Simulation summary

- chlorine-passivated silicon (001) surface with 2×1 periodicity, reaction Si2H6(g) + Cl* → SiH3* + SiH3Cl(g) (exchange with a surface group; the two bonds swap partners) at a surface Si atom, lateral cell area of 2.36 nm²: HSE06-D3(BJ)//r2SCAN+rVV10 (remark: not checked against measurements) activation barrier (from the adsorbed state) 2.33 eV, transition-state energy (relative to the separated reactants) 2.05 eV, reverse barrier (from the adsorbed products) 2.35 eV
- H/Si(001)-(2×1), H-covered everywhere but the reaction site, reaction SiH2CH3* + H* → SiH2* + CH4(g) (elimination from an adsorbed fragment; the group's CH3 leaves with the other site's H) at neighbouring atoms of two dimers in one row (Ge-SiH2CH3 and Ge-H), lateral cell area of 2.36 nm²: ωB97M-V//r2SCAN+rVV10 (remark: not checked against measurements) activation barrier 2.76 eV
- c(4×4)α reconstruction of clean GaAs(001), reaction Al(CH3)3(g) → Al(CH3)2* + CH3* (dissociative adsorption; Al(CH3)2 goes to the As atom and CH3 to the Ga atom) at the two atoms of one dimer (bare Ga and bare As), middle dimer in its block, cell area 1.28 nm²: r2SCAN+rVV10 (remark: this method missed its lab check on barriers) activation barrier (from the adsorbed state) 0.05 eV, transition-state energy (relative to the separated reactants) -0.92 eV, reverse barrier 0.34 eV, overall barrier (largest rise from any state to a later one) 0.05 eV
- clean Cu(100) surface, reaction SiMe3(NMe2) → SiMe3* + NMe2* (SiMe3(NMe2) = (dimethylamino)trimethylsilane), slab cell with a surface area of 1.01 nm²: RPBE//r2SCAN+rVV10 (remark: r2SCAN+rVV10 missed its lab check on barriers; a lower path may exist) activation barrier (from the adsorbed state) 2.05 eV, transition-state energy (relative to the separated reactants) 2.72 eV
- α-cristobalite SiO₂(101) with 4.9 Q3 silanols (single Si-OH) per nm², reaction O-AlEt2* + NH3 → O-AlEt(NH2)* + C2H6 (co-reactant's ligand exchange; following O-H* + AlEt3 → O-AlEt2* + C2H6; the grafted Al is bonded to one O and one OH of the surface), lateral cell area of 1.63 nm²: ωB97M-V//r2SCAN+rVV10 (remark: r2SCAN+rVV10 missed its lab check on barriers) activation barrier (from the adsorbed state) 0.95 eV, transition-state energy (relative to the separated reactants) -0.05 eV, reverse barrier (from the adsorbed products) 0.76 eV
- amorphous Al₂O₃ surface with an OH density of 7.2 nm⁻², reaction O-H* + SnCl4 → O-SnCl3* + HCl, slab cell with a surface area of 1.11 nm²: r2SCAN+rVV10 (remark: this method missed its lab check on barriers; one patch of a glass that a learned potential made; other bonds change too; the products lie above the transition state; the slab has a lower form) activation barrier (from the adsorbed state) 0.53 eV, transition-state energy (relative to the separated reactants) -1.07 eV
- hydroxylated monoclinic HfO₂(001) with 7.6 bridging OH/nm², reaction O-H* + O-HfCl3* → (O)2HfCl2* + HCl (later ligand exchange; following O-H* + HfCl4 → O-HfCl3* + HCl; the grafted Hf is bonded to two O and one OH of the surface; one surface proton has also moved), lateral cell area of 1.06 nm²: RPBE//r2SCAN+rVV10 (remark: r2SCAN+rVV10 missed its lab check on barriers; may be largely strain; the saddle may be that of another motion) activation barrier 0.92 eV, reverse barrier (from an intermediate) 0.74 eV, overall barrier (largest rise from any state to a later one, desorption included) 0.93 eV
- clean Ru(0001) surface, reaction C4H10N* + H2O → BuNH2 + OH* at a full inhibitor layer of butylamine (bound by BuNH2 → C4H10N* + ½ H2; 2.5 per nm²), slab cell with a surface area of 1.57 nm²: r2SCAN+rVV10 (remark: this method missed its lab check on layers' densities and losses; a higher saddle may lie on the way) activation barrier (from the adsorbed state) 0.81 eV, transition-state energy (relative to the separated reactants) 0.15 eV
- non-crystalline SiCN hydrogenated to 39 at.% H (cell formula Si₃₆N₂₂C₂₈H₅₄), reaction Si-N + HBr → Si-Br + H-N of one molecule with one Si-N bond, one representative scissile bond of 1.77 Å making angles of 118° and 122° at N, first shells: 3 N and 1 C around the attacked Si, 3 Si around the leaving N: r2SCAN+rVV10 (remark: barely checked against measurements; the glass is a bond-switching model; probably about 0.2 eV too low, to judge by coupled cluster on molecules; the highest of 2 saddles; the molecule is no longer intact at the start) activation barrier (from the molecule's lowest state beside the bond) 0.85 eV
- pristine TiN(100), reaction ZrCl4 → ZrCl3* + Cl*, slab cell with a surface area of 1.16 nm²: rev-vdW-DF2//r2SCAN+rVV10 (remark: r2SCAN+rVV10 missed its lab check on barriers) activation barrier (from the adsorbed state) 1.42 eV, transition-state energy (relative to the separated reactants) -1.97 eV
- bare Ge(001)-2×1 surface, reaction NH3(g) → NH2* + H* (dissociative adsorption) at neighbouring atoms of two dimers in one row (bare Ge and bare Ge), lateral cell area of 2.56 nm²: HSE06-D3(BJ)//r2SCAN+rVV10 (remark: r2SCAN+rVV10 missed its lab check on barriers) activation barrier (from the adsorbed state) 1.44 eV, transition-state energy (relative to the separated reactants) 0.25 eV, reverse barrier 0.94 eV
- 1 ML H(fcc)/Co(0001), reaction BuSH → SBu* + H* (by S-H scission; BuSH = butanethiol), slab cell with a surface area of 0.84 nm²: rev-vdW-DF2//r2SCAN+rVV10 (remark: r2SCAN+rVV10 missed its lab check on barriers) activation barrier (from the adsorbed state) 0.87 eV, transition-state energy (relative to the separated reactants) 0.34 eV